Crystal & Symmetry & System & Functional & Surface energy per unit area [J m⁻²] \\
\hline
monoclinic ReGe$_2$ & No. 12 & (40$\bar{1}$) surface plane & DFT (r2SCAN) & 1.6 \\
trigonal Lu$_8$Y$_7$BiO$_{24}$ & No. 164 & (10$\bar{1}$0) surface plane & DFT (r2SCAN) & 1.2 \\